First-principles data

crystal & symmetry & case & method & remark & result \\
\hline
PbSnS$_2$ & P2$_1$/m, monoclinic & temperature: 600, bands: hse06, carriers: holes, doping: 19 & strained cells' levels (r2SCAN, without spin-orbit coupling) & - & hole deformation potential 4.0 eV \\
RaCr2O6 & Cmcm & - & r2SCAN+U & the magnetic order is undecided & net magnetic moment μ 0.22 Bohr magnetons per atom \\
BeO & P42/mnm & - & r2SCAN meta-GGA & - & lattice thermal conductivity along the most conductive direction at 300 K (BTE, r2SCAN) 296.65 W m⁻¹ K⁻¹ \\
Cu$_2$BeGeS$_4$ & I$\bar{4}$, tetragonal & temperature: 600, bands: hse06, carriers: electrons, doping: 19 & derived from AMSET without the carriers' screening of phonons (r2SCAN's bands fitted to HSE06's, with spin-orbit coupling), and from the phonons' Boltzmann equation (r2SCAN) & - & maximum n-type thermoelectric figure of merit at 600 K (κ$_L$ scaled from 300 K) 0.162 \\
Y3PdAl3Ge2 & P-62m & - & r2SCAN meta-GGA & - & density 5.57 g/cc; decomposition energy ΔE$_d$ (compound minus competing phases) -24 meV/atom; E$_{coh}$ per atom 4.78 eV/atom; electronic density of states at the Fermi level N(E$_F$) 0.37 per eV per atom \\
PZT 75/25 (Pb$_4$Zr$_3$TiO$_{12}$) & P1, triclinic & (110) slab & r2SCAN meta-GGA & perhaps lowered by a distortion & E$_{surf}$ 0.96 J/m^2 \\
In$_2$TeS$_4$ & C2/m, monoclinic & carriers: both & HSE06 with spin-orbit coupling where it matters, averaged at 300 K, over all directions & - & average hole effective mass (HSE06) 1.42 m_0 \\
Na$_3$BeAlSi$_2$O$_8$ & P2$_1$2$_1$2, orthorhombic & - & r2SCAN meta-GGA & - & phonon mean free path at which the normalized cumulative κ$_L$ reaches 0.5 (BTE with r2SCAN, T = 300 K) 51.2 nm; lattice contribution to the thermal conductivity at 300 K (directional average, single isotope per element, r2SCAN + BTE) 4.03 W m⁻¹ K⁻¹; four-phonon scattering rate of heat-carrying phonons normalized to their total rate at 300 K (Boltzmann equation, r2SCAN functional) 11.0 % \\
BiInO$_4$ & Cmmm, orthorhombic & - & HSE06 hybrid DFT & - & theoretical bandgap energy 0.94 eV \\
NaInSi$_2$O$_6$ pyroxene (22$\bar{1}$) & - & - & r2SCAN+rVV10 & - & E$_{surf}$ 1.32 J/m^2 \\
nitrosyl bromide (NOBr) & P2$_1$/c, monoclinic & - & HSE06 hybrid DFT & - & theoretical min. direct gap 2.36 eV \\
Pt$_2$Zn$_3$Sn$_2$ & P6$_3$/mmc, hexagonal & - & r2SCAN+rVV10 & - & net magnetic moment μ 0.00 Bohr magnetons per atom \\
Y$_2$PdSb$_2$ & R3m, rhombohedral & - & r2SCAN meta-GGA & - & density 6.60 g/cc; decomposition energy ΔE$_d$ (compound minus competing phases) 39 meV/atom; E$_{coh}$ per atom 4.75 eV/atom; electronic density of states at the Fermi level N(E$_F$) 0.12 per eV per atom \\
WSb$_{14}$O$_{24}$ & P1, triclinic & - & r2SCANh & without LO-TO splitting & highest phonon wavenumber at q = 0 (without LO–TO splitting) 995 cm⁻¹ \\
SrCu$_2$Si$_2$ & I4/mmm, tetragonal & - & DFT (PBEsol) & - & shear modulus 61 GPa; E 151 GPa \\
RbGa(SeO$_4$)$_2$ & P321, trigonal & - & HSE06 hybrid DFT & - & theoretical min. direct gap 4.89 eV; theoretical band gap in the presence of spin-orbit coupling 4.82 eV \\